RPBE run on Cl diffusion along the coincidence interface of Ru(0001) with Si-terminated 3C-SiC(111), commensurate 4:3 interface supercell, rotated 30°, SiC strained 1.4%/1.4% (remark: the same calculation in r2SCAN missed its lab check; an idealized interface) finished: Cl_Ru–V_Ru pair migration barrier along [2-1-10] = 2.61 eV, Cl_Ru–V_Ru pair migration barrier along [01-10] = 2.61 eV, Cl interstitial(cy) migration barrier along [2-1-10] = 1.34 eV, Cl interstitial(cy) migration barrier along [01-10] = 1.34 eV
PBEsol on HSE06 geometries run on HfZrO4 (space group Pc), Ga on Hf's site next to Y on Hf's site, polar orthorhombic phase, Hf and Zr in alternate (001) planes, charge -1, spin 1/2, about C1 symmetry, nucleus: Zr with 7 O at 2.02 to 2.27 Å, 2.27 Å from the atom with the most spin (remark: a lower, rearranged state exists; the isotropic part lacks core polarization) finished: ⁹¹Zr dipolar hyperfine term T (A∥ = a_iso + 2T) = 0.23 MHz
ωB97M-V/SMD//B3LYP-D4 run on transition state of the first step in aqueous-phase Ge-O cleavage of the GeO2 model compound Ge(OH)3-OGe(OH)3 by F⁻, 1 further explicit water, etchant at 1 mol/L, associative path; at this point: Ge-F forms finished: WBI of the Ge–O bond to the leaving group = 0.73, IAO-derived charge of the germanium center = 1.76 e, IAO partial charge of the leaving oxygen atom = -0.94 e, Wiberg index for the partially formed Ge-F bond = 0.14
r2SCAN ΔSCF on r2SCAN+rVV10 geometries run on fluorinated wurtzite ZnO(10-10) with 11.9 F per nm², C atom (bonded to 3 H and N; one of 4 alike) of intact adsorbed SiMe2(NMe2)2, surface coverage 0.75 nm⁻² (remark: not checked against measurements; the surface is metastable, as it has a lower form; a bond of the surface opens) finished: C 1s binding energy shift relative to C bonded to 3 H and one N in gas-phase SiMe2(NMe2)2 = 0.83 eV, initial-state term of the carbon 1s core-level shift (CLS), taking carbon bonded to 3 H and N in an isolated (CH₃)₂Si[N(CH₃)₂]₂ molecule as zero = 1.83 eV, C 1s ΔE_B, final-state part (ref. C bonded to 3 H and 1 N in SiMe2(NMe2)2 gas) = -1.00 eV
DFT-HSE06 run on InGaZnO4 (indium gallium zinc oxide) (space group P2/m, No. 10), W–Li complex (W_{In}–Li_{Zn}), Ga and Zn ordered in rows, charge +1, spin 1/2, on the In site with 6 O at a mean 2.19 Å, about C1 symmetry, nucleus: W with 6 O at 1.85 to 2.08 Å, part of the defect and with the most spin (remark: transition-metal guests' couplings missed their lab check; sensitive to the k-mesh; much of the isotropic part may be the PAW potential's error; the PAW potential made test molecules' isotropic parts too large; the orbital term is left out, and may be large; the isotropic part lacks core polarization; in a test radical the isotropic part was over 25% off the all-electron value) finished: ¹⁸³W A-tensor principal component with the smallest absolute value = -51.5 MHz, intermediate-magnitude principal value of A(¹⁸³W) = -61.1 MHz, ¹⁸³W principal hyperfine coupling constant of largest magnitude = -157 MHz
r2SCAN+rVV10 run on Si(100)-(2×1):F with one F on each dimer atom, etch step (*Si)2(*SiF)SiF + F(g) → (*Si)2SiF2 + *SiF• (F• breaking the Si-Si dimer bond), surface unit cell of 1.18 nm² (remark: not checked against measurements) finished: ΔE from the separated reactants to the product = -4.07 eV
HSE06 ΔSCF on r2SCAN+rVV10 geometries run on pristine α-Al2O3(1-102), surface Al atom (bonded to 5 O, and to Cl of the adsorbate; 0.2 Å below the adsorbate-free surface's top heavy atom; one of 2 alike) beside intact adsorbed HfCl4, surface coverage 0.82 nm⁻² (remark: its lab check passed, but had no case like this) finished: ΔBE(Al 2p3/2) vs. the substrate peak = 0.10 eV
r2SCAN on r2SCAN+rVV10 geometries run on γ-InSe:Cl (R3m) with 3.12% of Se replaced by Cl (5.3 × 10^20 cm^-3), bulk layered structure, periodic neutral dopants, site beside 3 In in the upper half of the layer (along z), host r2SCAN+rVV10 lattice, SOC off (remark: not checked against measurements) finished: number of free electrons per dopant atom = 1
HSE06 + transition-state theory with a kT/h prefactor run on a Si dangling bond (backed by three Si) near the interface of HfSiO4 on Si(001), 0.6 Å into the Si from interface 1, the upper (001) face of Si against HfSiO4, total charge 0, reaction: Si-H → bare Si + H on a nearby anion (remark: one path at one site in one model; this method missed its lab check) finished: log10 k_f (k_f in s⁻¹, ZPE-corrected) at 125 °C = -10.5, log10 k_f (k_f in s⁻¹, ZPE-corrected) at 400 °C = -0.7
r2SCAN with semicore states run on amorphous In-Ga mixed oxide with a molar In-to-Ga ratio of 1:5, Ga atom (bonded to 5 O at 1.83 to 2.02 Å), melt-quench model no. 3, without defects (remark: such values missed their lab check; a learned potential made the glass) finished: C_Q(⁷¹Ga) = -15.8 MHz
r2SCAN molecular dynamics run on InP (indium phosphide) (space group F-43m, No. 216), PKA on the P sublattice, PKA bonded to 4 In, 144-atom supercell, T = 0 K, recoil about 3° off [-1-1-1] and 3° from the direction to a bonded neighbor, impact parameter 0.1 Å with the In atom 2.5 Å ahead, single trajectory at a PKA energy of 17.2 eV (remark: may be off, as a trajectory didn't conserve energy well) finished: ΔE_pot at 4.39 fs (relative to the pristine crystal) = 1.59 eV, ΔE_pot at 5.53 fs (relative to the pristine crystal) = 2.79 eV, ΔE_pot at 7.99 fs (relative to the pristine crystal) = 6.91 eV, ΔE_pot at 12.92 fs (relative to the pristine crystal) = 14.38 eV, ΔE_pot at 18.62 fs (relative to the pristine crystal) = 5.25 eV, ΔE_pot at 26.02 fs (relative to the pristine crystal) = 0.82 eV
PW6B95-D3(BJ)//ωB97X-D3(BJ) run on gas-phase ligand-exchange reaction WH3Cl2 + AlH3 → WH4Cl + AlH2Cl (remark: not checked against measurements; strong spin-orbit coupling is left out) finished: Δ_rH(298 K) = -7.7 kJ mol⁻¹